DFT results

We ran r2SCAN + harmonic transition-state theory on F migration by the interstitial mechanism in RhAl (Pm-3m) (under 1 bar of F2, as if the solution stayed dilute and no compound formed) (remark: not checked against measurements) and found that its log10 of the permeability in atoms/(m s) (100 °C) is -2.1, its log10 of the permeability in atoms/(m s) (400 °C) is 7.0 and its log10 of the permeability in atoms/(m s) (800 °C) is 11.2. When Oᵢ diffusion in aluminum (Fm3̄m) (at 1 bar O₂, assuming a dilute solution and no compound formation) is calculated with PBEsol + harmonic transition-state theory on rescaled r2SCAN geometries and vibrations (remark: the same calculation in r2SCAN missed its lab check on diffusivities; beyond the dilute limit, so only a formal value), the log10 of the permeability in atoms/(m s) (100 °C) is 50.4, the log10 of the permeability in atoms/(m s) (400 °C) is 36.2 and the log10 of the permeability in atoms/(m s) (800 °C) is 29.7. When N migration by the interstitial mechanism in W (Im-3m) (under 1 bar each of NH3 and H2, as if the solution stayed dilute and no compound formed) is calculated with PBEsol + harmonic transition-state theory on rescaled r2SCAN geometries and vibrations (remark: the same calculation in r2SCAN missed its lab check on diffusivities), the log10 of the permeability in atoms/(m s) (100 °C) is -14.7, the log10 of the permeability in atoms/(m s) (400 °C) is 2.4 and the log10 of the permeability in atoms/(m s) (800 °C) is 10.5. We ran PBEsol + harmonic transition-state theory on rescaled r2SCAN geometries and vibrations on Hᵢ diffusion in ruthenium aluminide (Pm3̄m) (tunneling neglected, 1 bar H₂, assuming a dilute solution and no compound formation) (remark: not checked against measurements) and found that its log10 of the permeability in atoms/(m s) (100 °C) is 13.7, its log10 of the permeability in atoms/(m s) (400 °C) is 16.3 and its log10 of the permeability in atoms/(m s) (800 °C) is 17.4. When Oᵢ diffusion in trimolybdenum silicide (Pm3̄n) (at 1 bar O₂, assuming a dilute solution and no compound formation) is calculated with PBEsol + harmonic transition-state theory on rescaled r2SCAN geometries and vibrations (remark: not checked against measurements), the log10 of the permeability in atoms/(m s) (100 °C) is -0.2, the log10 of the permeability in atoms/(m s) (400 °C) is 7.8 and the log10 of the permeability in atoms/(m s) (800 °C) is 11.6. When Hᵢ diffusion in nickel (Fm3̄m) (FM order, P_H₂ = 1 bar, dilute behavior assumed, tunneling and formation of compound phases excluded) is calculated with RPBE + harmonic transition-state theory (remark: this method missed its lab check on activation energies), the log10 of the permeability in atoms/(m s) (100 °C) is 10.6, the log10 of the permeability in atoms/(m s) (400 °C) is 14.6 and the log10 of the permeability in atoms/(m s) (800 °C) is 16.4. When Hᵢ diffusion in Ru1 Ti1 (Pm3̄m) (tunneling neglected, 1 bar H₂, assuming a dilute solution and no compound formation) is calculated with r2SCAN + harmonic transition-state theory (remark: not checked against measurements), the log10 of the permeability in atoms/(m s) (100 °C) is 7.2, the log10 of the permeability in atoms/(m s) (400 °C) is 12.7 and the log10 of the permeability in atoms/(m s) (800 °C) is 15.2. When N migration by the interstitial mechanism in TiAl (P4/mmm) (in the fastest direction, within the (001) plane, under 1 bar each of NH3 and H2, as if the solution stayed dilute and no compound formed) is calculated with PBEsol + harmonic transition-state theory on rescaled r2SCAN geometries and vibrations (remark: not checked against measurements; run without spin, though r2SCAN would give the crystal moments; reaching this path from the most stable site may cost more; beyond the dilute limit, so only a formal value), the log10 of the permeability in atoms/(m s) (100 °C) is 15.2, the log10 of the permeability in atoms/(m s) (400 °C) is 18.9 and the log10 of the permeability in atoms/(m s) (800 °C) is 20.8. When Brᵢ diffusion in rhodium metal (Fm3̄m) (at 1 bar Br₂, assuming a dilute solution and no compound formation) is calculated with r2SCAN + harmonic transition-state theory (remark: not checked against measurements; the small cell strains the interstitial, raising its energy; the small cell strains the saddle, raising its energy), the log10 of the permeability in atoms/(m s) (100 °C) is -95.1, the log10 of the permeability in atoms/(m s) (400 °C) is -44.8 and the log10 of the permeability in atoms/(m s) (800 °C) is -21.4. We ran RPBE + harmonic transition-state theory on rescaled r2SCAN geometries and vibrations on Nᵢ diffusion in zirconium (P6₃/mmc) (fastest diffusion direction, nearly isotropic, p(N₂) = 1 bar, assuming a dilute solution and no compound formation) (remark: the same calculation in r2SCAN missed its lab check on diffusivities; beyond the dilute limit, so only a formal value) and found that its log10 of the permeability in atoms/(m s) (100 °C) is 33.3, its log10 of the permeability in atoms/(m s) (400 °C) is 26.6 and its log10 of the permeability in atoms/(m s) (800 °C) is 23.6. We ran r2SCAN + harmonic transition-state theory on Oᵢ diffusion in platinum dialuminide (Fm3̄m) (H₂O/H₂ atmosphere at 1 bar per gas, treated as a dilute solid solution with no compound precipitation) (remark: not checked against measurements; a lower, broken-up form of the interstitial isn't counted) and found that its log10 of the permeability in atoms/(m s) (100 °C) is 9.3, its log10 of the permeability in atoms/(m s) (400 °C) is 14.3 and its log10 of the permeability in atoms/(m s) (800 °C) is 16.8. We ran PBEsol + harmonic transition-state theory on rescaled r2SCAN geometries and vibrations on Pᵢ diffusion in copper (Fm3̄m) (PH₃/H₂ atmosphere at 1 bar per gas, treated as a dilute solid solution with no compound precipitation) (remark: not checked against measurements) and found that its log10 of the permeability in atoms/(m s) (100 °C) is -15.5, its log10 of the permeability in atoms/(m s) (400 °C) is 1.9 and its log10 of the permeability in atoms/(m s) (800 °C) is 10.2.